{"compound": "aluminium", "space_group": "Fm-3m, no. 225", "system": "randomly distributed substitutional Ti on Al sites, c = 12.0/100 per lattice site, no phonons, direction-averaged", "method": "r2SCAN + Kubo-Greenwood on PBEsol geometries", "ρ_res [μΩ·cm]": 67.8, "concentration-normalised residual resistivity of the defects [μΩ cm per % of sites]": 5.6}
{"compound": "reaction MoCp2Cl2* → MoCp2Cl* + Cl* on Mo(110) precovered with 5.7 CH3 per nm²", "system": "periodic surface cell of 1.75 square nanometres", "method": "harmonic transition-state theory on RPBE//rev-vdW-DF2", "remark": "an adsorbed state may be short-lived; may be too fast, as any rise to the separated fragments isn't counted; the reactant is unbound in this method, so this means little", "log10 of the rate constant of the forward reaction in s⁻¹ at 200 °C": 7.9, "log10 of the rate constant of the forward reaction in s⁻¹ at 300 °C": 8.8, "log10 of the rate constant of the forward reaction in s⁻¹ at 400 °C": 9.4}
{"compound": "reaction Si(OH)3-OTi(OH)3 + H2O (aqueous Si–O cleavage, Ti silicate cluster model)", "system": "+3 explicit H2O, pure H2O, associative", "method": "ωB97M-V/SMD//B3LYP-D4", "remark": "this method missed its lab check; includes the metal's uptake of water; the metal may hold too few waters; forms with a further bridge, which can be much lower, were left out", "electronic energy of the first transition structure (Si–O formation accompanied by H transfer) measured from the reactants at infinite separation [kJ/mol]": -16.0, "E_elec rel. to isolated reactants (INT, adduct) [kJ/mol]": -33.9, "electronic energy of TS2 (Si-O bond cleavage) relative to the separated reactants [kJ/mol]": -16.5, "electronic energy of the product complex relative to the isolated reactants [kJ/mol]": -42.2}
{"compound": "OH-terminated m-HfO2(-111) (terminal OH: 2.3 nm⁻², bridging OH: 2.3 nm⁻²)", "system": "C atom (bonded to 3 H and F) of intact adsorbed CH3F, 0.76 nm⁻² coverage", "method": "r2SCAN ΔSCF on r2SCAN+rVV10 geometries", "remark": "its lab check passed, but had no case like this; less sure, as electrons probably drifted into a level that the hole pulls down", "C 1s core ionization energy (relative to the vacuum level of the surface with no adsorbate, calibrated using one experimental peak) [eV]": 292.52}
{"compound": "the reaction H2O2* → OOH* + H* on Rh(111) precovered with 6.0 Cl per nm²", "system": "1.01 nm² cell", "method": "r2SCAN+rVV10//rev-vdW-DF2", "remark": "the same calculation in rev-vdW-DF2 missed its lab check on clean surfaces' barriers; any barrier to entering the layer is left out; the slab's lower magnetic state isn't used", "transition-state energy relative to the gas-phase reactant [eV]": -0.05}
{"compound": "amorphous InGaZnO_x (In/Ga/Zn molar ratio 1/1/2)", "system": "Zn atom (bonded to 4 O; 3.24 Å from the defect) at an O vacancy holding two H (charge 0; as two H on metals; the missing O was bonded to 2 In and 2 Zn; nearest metals Zn at 1.8 Å, In at 2.2 Å, In at 2.4 Å, Zn at 2.6 Å and Ga at 3.3 Å)", "method": "HSE06 on r2SCAN geometries", "remark": "such values missed their lab check; a learned potential made the glass", "⁶⁷Zn C_Q [MHz]": -21.2}
{"compound": "aqueous acid attack by H3O⁺ on cluster-modeled low-k organosilicate (Si(CH3)3-OH) with hydrolytic Si-O bond rupture", "system": "3 additional explicit water molecules, 1 M etchant, direct pathway without adduct formation", "method": "r2SCAN-D4/SMD//B3LYP-D4", "remark": "this method missed its lab check; the change with temperature is unreliable; a lower path may exist; probably too high, as the hydronium must stay beside the bond", "log10 of the reaction rate per bond in 1/s from the Eyring equation at 80 °C with 1 M etchant": 0.8, "log10 of the reaction rate per bond in 1/s from the Eyring equation at 160 °C with 1 M etchant": 1.7}
{"compound": "Cl-decorated V_N near the interface between SiO2 and GaN(1-100)", "system": "at a depth of 0.5 Å in the GaN from interface 1", "method": "TASK", "remark": "one site in one model; a metastable level in HSE06; includes a wider rearrangement of the stack; its depth differs with its charge; the same calculation in HSE06 missed its lab check", "(+2/+1) charge transition level above the VBM of GaN [eV]": 2.64, "(+1/0) charge transition level above the VBM of GaN [eV]": 0.89}